Task: estimate the PW6B95-D3(BJ)//ωB97X-D3(BJ) result for the exchange reaction RhHF5(g) + AlH3(g) → RhH2F4(g) + AlH2F(g) (remark: not checked against measurements; a species has a lower, rearranged form; a species is a high-lying quartet, not what would really form).
Answer: ΔH_rxn at 298 K -255.4 kJ/mol

Q: What does r²SCAN+rVV10//rev-vdW-DF2 give for Rh(CH2CHCHCH2)Cp adsorbed on Rh(211) precovered with 1.7 (Cp) per nm² (lateral cell area: 1.78 nm²) (remark: the same calculation in rev-vdW-DF2 missed its lab check on clean surfaces; the search may have missed a lower arrangement of the layer; the slab's lower magnetic state isn't used)?
A: The formation energy (against Rh(CH2CHCHCH2)Cp(g)) is -3.33 eV and the change in adsorption energy relative to the clean surface (positive = weaker binding) is 1.05 eV.

Q: What does r²SCAN+rVV10//rev-vdW-DF2 give for the reaction 3 MoI4(g) + 2 SiH3N(CH3)2(g) → Mo3Si(s) + SiI4(g) + 2 CH3NCH2(g) + 8 HI(g) (remark: this method missed its lab check, putting depositions too far uphill)?
A: The ZPE-uncorrected reaction energy (electronic energies only) is 3.03 eV, the Gibbs free energy change at 200 °C for gaseous reactants and products each at 1 bar is -1.02 eV, the Gibbs free energy change at 300 °C for gaseous reactants and products each at 1 bar is -1.72 eV and the Gibbs free energy change at 400 °C for gaseous reactants and products each at 1 bar is -2.43 eV.

Q: What does transition-state theory on RPBE//r²SCAN+rVV10 give for the reaction O-AlEt2* + H2O2 → O-AlEt(OOH)* + C2H6 (co-reactant's ligand exchange; following O-H* + AlEt3 → O-AlEt2* + C2H6; the grafted Al is bonded to one O and one OH of the surface) on α-cristobalite SiO2(101) with 4.9 single silanols per nm² (1.63 nm² cell) (remark: r2SCAN+rVV10 missed its lab check on barriers)?
A: The base-10 log of the elementary-step rate constant, in s⁻¹, from the adsorbed initial state at 300 °C is 6.5 and the base-10 log of the elementary-step rate constant, in s⁻¹, from the adsorbed initial state at 400 °C is 7.4.

Task: estimate the HSE06 on r²SCAN geometries result for an In atom (bonded to 5 O; 2.58 Å from the defect) at an O vacancy holding one H (charge -1; as H on metal; the missing O was bonded to 2 In and 1 Ga; nearest metals In at 1.8 Å, In at 1.8 Å, Ga at 2.1 Å, In at 3.1 Å and Ga at 3.2 Å) in amorphous In-Ga-Zn oxide (In:Ga:Zn = 4:2:3) (remark: such values missed their lab check, which had only other elements; a learned potential made the glass; it may ionize in a larger cell; metals trap two of the electrons, and in HSE06 such forms are almost never as stable as charge +1).
Answer: ¹¹⁵In C_Q 196 MHz

Q: What does r2SCAN give for Mn impurity in the Σ5 (001) twist GB of bcc Mo (0.99 nm² per solute atom) (remark: this method missed its lab check)?
A: The E_seg,min (from a bulk Mo substitutional site, negative if bound) is -0.45 eV.

Task: estimate the HSE06 ΔSCF result for an Al atom (bonded to 4 O at 1.75 to 1.87 Å; 2.4 Å from the defect's centre; 0.1 Å into the amorphous Al2O3 from the interface) at an O vacancy with added H (charge +3; 1.6 Å into the amorphous Al2O3 from the interface) in a stack of a-Al2O3/β-Ga2O3(-201) (remark: atoms' shifts narrowly missed their lab check; one small model of the interface; the glass has partly ordered; includes a wider rearrangement of the stack; atoms move off their sites; the passivant doesn't stay bonded at the defect; the frozen core made Al's shifts 12% off in test molecules).
Answer: Al 2p binding energy shift relative to the average inside the defect-free amorphous Al2O3 0.90 eV

Task: estimate the LAK on r²SCAN geometries result for a Zn atom (bonded to 4 O; 3.80 Å from the defect) at an O vacancy (charge 0; the missing O was bonded to 1 Ga and 2 Zn; nearest metals Zn at 1.3 Å, Ga at 1.6 Å, Zn at 1.7 Å, Zn at 3.4 Å and Ga at 3.5 Å) in non-crystalline Ga-Zn oxide of metal composition Ga:Zn = 1:2 (remark: such values missed their lab check; a learned potential made the glass).
Answer: zinc-67 quadrupolar coupling C_Q 24.2 MHz

Q: What does r²SCAN+rVV10 give for the etch step (*Ge)(*GeH)(*Si)Si(OH) + HF(g) + HF(g) → (*Ge)(*Si)SiF(OH) + *GeH2 + HF(g) (HF breaking the Si-Ge dimer bond, with a second HF as the proton's relay) on dimer-reconstructed (100) face of Si0.5Ge0.5 with OH bound to each dimer's silicon atom and H to its germanium partner, alternating sides along the row (Si site, nearest neighbors before the step: O 1.66 Å, Si 2.36 Å, Ge 2.40 Å, Ge 2.46 Å, bond broken: 2.46 Å, cell area: 1.22 nm²) (remark: not checked against measurements; one random arrangement of the alloy)?
A: The pre-reaction coadsorption energy of the two molecules (negative values indicate binding) is -1.46 eV.

Task: estimate the DD-PBE0 on HSE06 geometries result for substitutional Sc on the Hf site neighboring substitutional W on the Hf site in m-HfO2 (charge 0, spin 1/2, about C1 symmetry, nucleus: Sc with 7 O at 2.05 to 2.31 Å, part of the defect, 3.26 Å from the atom with the most spin).
Answer: Voronoi spin population of the atom 0.002 electrons

Task: estimate the r2SCAN result for an O atom (bonded to 2 In and 1 Ga at 1.95 to 2.09 Å) in non-crystalline In-Ga oxide of metal composition In:Ga = 3:1 (melt-quench model no. 8, without defects) (remark: such values missed their lab check; a learned potential made the glass).
Answer: NQCC C_Q for ¹⁷O 4.00 MHz and EFG asymmetry parameter η 0.16

Q: What does r2SCAN give for a Ga dangling bond with three N back-bonds plus an added F atom near the interface between Si3N4 and the polar faces of Al0.25Ga0.75N (cation-polar (0001) Al0.25Ga0.75N/Si3N4 interface #1, site 0.6 Å into Al0.25Ga0.75N) (remark: one site in one model; the site was built around H, so may be tight; a lower structure may be missing; the passivant also bonds to other atoms; not checked against measurements)?
A: The defect passivation energy with a reservoir of F2 molecules and a mid-gap Fermi level in Al0.25Ga0.75N (negative for an exothermic reaction) is -4.75 eV and the ΔE_pass for HF → 1/2 H2 passivation (exothermic < 0), E_F at midgap of Al0.25Ga0.75N is -1.93 eV.

Q: What does r2SCAN give for cubic CoAl (Pm-3m) (fully relaxed (112)[-1-11] shear deformation)?
A: The lowest phonon frequency at 21% shear strain (small-supercell wavevectors, translational modes excluded, negative if imaginary) is 3.11 THz.

Task: estimate the PBE0-D3(BJ) on r²SCAN+rVV10 geometries result for the reaction Ti-O + H2 → Ti-H + H-O of one molecule with one Ti-O bond in vitreous SrTiO3 (3-bond average, typical sites) (remark: barely checked against measurements; a learned potential made the glass; probably about 0.2 eV too low, to judge by coupled cluster on molecules; the search is unsure in glasses with a metal; reducing the cations instead may be far more favourable; at some sites the attacked bond doesn't fully break).
Answer: TS energy (relative to the isolated molecule and bare glass) 1.66 eV

Q: What does optB88-vdW//rev-vdW-DF2 give for *Ir(CH2CHCH2)(CO)3 → *Ir(CH2CHCH)(CO)3 + *H on CO*-precovered Ir(111), 5.6 CO* nm⁻² (lateral cell area: 1.61 nm²) (remark: the same calculation in rev-vdW-DF2 missed its lab check on clean surfaces' barriers; a bond is so stretched that an adsorbate may be little more than its pieces; a ligand is bound by another atom than usual; an adsorbed state may be short-lived; the barrier may be far too high, as the path may not begin at the reactant's lowest pose)?
A: The intrinsic activation energy of the surface step, from the adsorbed reactant is 0.98 eV.

Task: estimate the r²SCAN+rVV10 result for a substrate-free ZrO2 film with a thickness of 8 cation layers, cut parallel to the (101) plane of the polar Pca21 crystal (P ∥ c, 2 × (O → 2 F) per face, 37 Å² cell) (remark: not checked against measurements; includes the effect of the field from its faces' net charge; the bare film is only metastable; it may have no barrier to the lower form; only metastable).
Answer: oxygen-to-fluorine substitution energy of the bare film per O replaced by 2 F (reactant HF, byproduct H2O, negative if favorable) -2.617 eV